First-principles data

Ga2 Mn6 Si3 Sn1 (#65) by vdW-DF-cx (remark: doubtful: it includes the strain energy of another functional's geometry) → energy of formation -0.15 eV per atom
As4 Mn1 (#2) by HSE06 → energy of formation 0.15 eV per atom
Ni6 Ti1 V1 (#65) by SOGGA → energy of formation -0.36 eV per atom
Ga2 W1 (#166) by HSE06 → energy of formation 0.60 eV per atom
Cu2 Hg1 S1 Se3 Si1 (#8) by PET-OMAD-S (machine-learned potential) → energy of formation -0.32 eV per atom
In3GaP2As2 (Amm2) by AM05 (remark: doubtful: it includes the strain energy of another functional's geometry) → energy of formation -0.23 eV per atom
Ga1 La1 Pd1 Si1 (#160) by PET-OMAD-S (machine-learned potential) → energy of formation -0.86 eV per atom
Ca1 O8 Te1 Zr2 (#65) by MACE-MPA-0 (machine-learned potential) → energy of formation -2.69 eV per atom